Computed values

AlGaIn4As6 (space group Cm) | r2SCAN+D3(BJ) (remark: doubtful: it includes the strain energy of another functional's geometry) | enthalpy of formation -0.40 eV atom⁻¹
Ca2Sr2Sb2Te (space group I4/mmm) | MACE-MPA-0 (machine-learned potential) | enthalpy of formation -0.96 eV atom⁻¹
PdZrSi (space group P6_3mc) | DFT (r2SCAN) | volumetric mass density 7.310 g/cm³ | average nearest-neighbor distance ⟨dNN⟩ 2.587 Å | length of lattice vector a 4.222 Å | unit-cell parameter c 6.642 Å | shortest interatomic distance involving Pd 2.516 Å
C16H28CuN2O2 (space group C2/c) | vdW-DF | magnetic moment per atom 0.02 Bohr magnetons per atom
CdK2SiTe4 (space group I-42m), I-42m atomic arrangement with 33% mixed pairs | DFT (LDA) (remark: doubtful: it includes the strain energy of another functional's geometry) | configurational energy relative to the ordered I-42m structure containing 100% unlike pairs 68.26 meV/atom
Sc3Hf2N4 (space group R-3m), -0.5% uniaxial strain along [0001] | DFT (r2SCAN) | mean atomic volume 12.9 Å^3/atom
Al2Co2Ti (space group R3m), uniaxial strain ∥ [0001]: -2% | MS0 | mean density of states in a window of roughly ±0.2 eV centred on EF 0.771 states/eV per atom | spin polarization around the Fermi energy -12.45 % | largest local spin magnetic moment μ_spin 1.430 μB
Al6InP7 (space group R3m), uniaxial strain ∥ [11-20]: +2% | TASK | harmonic average of the effective mass of holes over crystal directions 0.438 m_e
Pt2TiSe4Te2 (space group Cm), in the unit cell of ZrPt2Se4Te2 | r2SCAN+D3(BJ) | average nearest-neighbor distance ⟨dNN⟩ 2.548 Å | mean Ti-site bond distance (CN = 8) 2.811 Å
Y3GeS2 (space group C2/c) | MACE-MPA-0 (machine-learned potential) | enthalpy of formation -1.72 eV atom⁻¹
TaK2Br6 (space group Fm-3m), (001) plane strained biaxially by +0.75% | DFT (r2SCAN) | volumetric mass density 4.241 g/cm³ | average nearest-neighbor distance ⟨dNN⟩ 2.814 Å | shortest Ta–X distance (X in the first shell) 2.556 Å | longest Ta bond length in the first coordination shell 2.564 Å | strain component in the direction normal to (001) -0.834 %
Al5W2Ti (space group P4/mmm), uniaxial strain ∥ [110]: +0.5% | DFT-PBEsol | mean atomic volume 15.1 Å^3/atom
Pd5Pt2 (space group C2/m), (001) plane strained biaxially by +1% | DFT (r2SCAN) | length of lattice vector a 8.851 Å | unit-cell parameter b 3.960 Å | unit-cell parameter c 6.097 Å | volumetric mass density 14.45 g/cm³ | average nearest-neighbor distance ⟨dNN⟩ 2.743 Å | shortest Pd–X distance (X in the first shell) 2.733 Å
NbIr3 (space group Pm-3m) | TM | enthalpy of formation -0.62 eV atom⁻¹
Ga2B4As3Sb3 (space group P3m1) | DFT (r2SCAN) | mean atomic volume 18.9 Å^3/atom
U2N2Te (space group I4/mmm), shear strain of +5.4% between the [100] and [001] directions | DFT-PBEsol | magnetic moment per atom 0.80 Bohr magnetons per atom
CrV2TiN4 (space group Cmmm) | MACE-MPA-0 (machine-learned potential) | mean atomic volume 8.7 Å^3/atom
rutile SnO2 (space group P42/mnm) | rSCAN | calculated smallest direct gap 1.732 eV; vs experiment: band gap 3.5 eV (rutile)
In2SnGeP4 (space group Fmm2), ε_biax = +3% in the (001) plane, all other strains zero | DFT (LDA) | mean density of states in a window of roughly ±0.2 eV centred on EF 0.136 states/eV per atom
CsKSn2As2 (space group P3m1) | DFT (r2SCAN) | enthalpy of formation -0.49 eV atom⁻¹
Sn2CuPd3Sb6 (space group R-3) | DFT-PBEsol | enthalpy of formation -0.24 eV atom⁻¹
Zn2GePbP4 (space group I-4) | hybrid DFT (HSE06) | calculated VBM–CBM gap 1.09 eV
Au7Nb (space group Fm-3m) | WC | lowest zone-centre optic mode frequency (negative when imaginary) 52.21 cm-1
Al11Ti5 (space group P4mm) | OFR2 | enthalpy of formation -0.43 eV atom⁻¹